Simulation summary

According to PBEsol, Pca2₁ Hf0.5Zr0.5O2 with Ge on 3.12% and Ce on 3.12% of the cation sites (σ = 0, Hf15Zr15GeCeO64 SQS (one configuration), monodomain, direction 1 = longest axis, direction 3 = +P defined from the fluorite structure) (remark: not checked against measurements) has a piezoelectric coefficient e33 of -1.53 C/m2, a piezoelectric coefficient e31 of -1.68 C/m2, a piezoelectric coefficient e32 of -1.61 C/m2, a piezoelectric coefficient e15 of -0.25 C/m2 and a piezoelectric coefficient e24 of 0.76 C/m2.
According to r2SCAN, polar orthorhombic ZrO2 (space group 29) with cation-site Nd at 6.25% and compensating O vacancies on 1.56% of the O sublattice (biaxially strained (+2%) (111) film, one Zr30Nd2O63 special quasi-random supercell, monodomain state, direction 1 the long axis and direction 3 the polar axis, with P measured from fluorite) (remark: not checked against measurements) has a piezoelectric coefficient e33 of -1.84 C/m2, a piezoelectric coefficient e31 of -3.26 C/m2, a piezoelectric coefficient e32 of -2.61 C/m2, a piezoelectric coefficient e15 of -0.49 C/m2 and a piezoelectric coefficient e24 of 0.71 C/m2.